{"formula": "CaMgSb", "sg": "I4/mmm", "xc": "PET-OMat-S (machine-learned potential)", "bulk modulus [GPa]": 42}
{"formula": "ZrTiV3Ir", "sg": "R3m", "xc": "PBEsol", "bulk modulus [GPa]": 196}
{"formula": "Ca3Hf2TiIr3Ga3", "sg": "Imm2", "xc": "PBEsol", "bulk modulus [GPa]": 133}
{"formula": "Cd2Zn2Se3Te", "sg": "R3m", "xc": "PBEsol", "bulk modulus [GPa]": 54}
{"formula": "Hg2Zn3S4Se", "sg": "Cm", "xc": "PBEsol", "bulk modulus [GPa]": 68}
{"formula": "CoNiAs", "sg": "F-43m", "xc": "PBEsol", "bulk modulus [GPa]": 190}
{"formula": "Ba5Cd6", "sg": "P-6m2", "xc": "PET-OMat-S (machine-learned potential)", "bulk modulus [GPa]": 19}
{"formula": "Rb6Na2Au4Bi3Sb", "sg": "Cm", "xc": "PET-OMat-S+D3(BJ) (machine-learned potential)", "bulk modulus [GPa]": 18}
{"formula": "NbCoSi", "sg": "F-43m", "xc": "r²SCAN", "bulk modulus [GPa]": 207}
{"formula": "Ti2NbRu3", "sg": "P4/mmm", "xc": "PBEsol", "bulk modulus [GPa]": 242}
{"formula": "Zn2Sn2P2BiSb", "sg": "P1", "xc": "PBEsol", "bulk modulus [GPa]": 55}
{"formula": "Sc2Pd8Zn2InGa3", "sg": "Immm", "xc": "MACE-MPA-0 (machine-learned potential)", "remark": "doubtful: it relaxed to a cell whose proportions differ from the given one's by over 8%", "bulk modulus [GPa]": 117}